| Formula | Symmetry | System | Functional | Remark | Isotropic hyperfine parameter a for ²⁷Al [MHz] | b(²⁷Al) = (A∥ − A_iso)/2 [MHz] |
|---|---|---|---|---|---|---|
| wurtzite AlN | P63mc | Hf on Al's site next to a vacancy of N, charge +1, spin 1/2, about Cs symmetry, nucleus: Al with 4 N at 1.87 to 1.90 Å, 3.28 Å from the atom with the most spin, mean of 2 alike | DD-PBE0 on HSE06 geometries | the isotropic part lacks core polarization | 10.6 | 0.90 |
| theta-Al2O3 | C2/m | N on O's site next to a vacancy of Al, charge -1, spin 1/2, on the Al site with 4 O at a mean 1.77 Å and the O site with 3 Al at a mean 1.79 Å, about C1 symmetry, nucleus: Al with 3 O at 1.74 to 1.78 Å and 1 N at 1.89 Å, 1.89 Å from the atom with the most spin | r2SCAN on HSE06 geometries | this charge is never the stable one; the isotropic part lacks core polarization | -17.7 | 2.20 |